Q: What does r2SCAN give for MgPdCl4 (#2)?
A: The calculated electronic band gap is 1.3 eV.

Q: What does HSE06 give for K2Na2CaP14 (#148)?
A: The calculated electronic band gap is 2.7 eV.

Task: estimate the HSE06 result for Mg7CrS8 (#139).
Answer: calculated electronic band gap 1.8 eV

Task: estimate the r2SCAN+rVV10 result for AsTe2 (#5).
Answer: calculated electronic band gap 0.3 eV

Task: estimate the r2SCAN+U result for 2H-copper aluminum oxide.
Answer: calculated electronic band gap 2.6 eV

Q: What does r2SCAN give for SrGdTiVO6 (#4)?
A: The calculated electronic band gap is 0.1 eV.

Task: estimate the r2SCAN+rVV10 result for La2SnS4 (#122).
Answer: calculated electronic band gap 1.9 eV

Q: What does HSE06 give for Sr2AuSb (#225)?
A: The calculated electronic band gap is 0.8 eV.

Task: estimate the DD-r2SCANH with spin-orbit coupling result for 2H-copper gallium oxide.
Answer: calculated electronic band gap 2.8 eV
Measurements on CuGaO2 (delafossite) find an optical gap of 3.6 eV (direct absorption edge).

Task: estimate the PBEsol result for calcium gallate (#62).
Answer: calculated electronic band gap 2.9 eV

Task: estimate the r2SCAN result for BeSeO4 (I-4).
Answer: calculated electronic band gap 5.2 eV

Q: What does HSE06 give for ZrTeSe2 (#11)?
A: The calculated electronic band gap is 0.1 eV.

Task: estimate the HSE06 result for HgInPSe (#160).
Answer: calculated electronic band gap 0.6 eV

Q: What does DD-r2SCANH with spin-orbit coupling give for K2NaSbSe2S2 (#42)?
A: The calculated electronic band gap is 3.4 eV.

Q: What does HSE06+D3 give for AlNOF4 (#4)?
A: The calculated electronic band gap is 4.9 eV.

Task: estimate the HSE06 result for ScMg3P3 (#160).
Answer: calculated electronic band gap 2.5 eV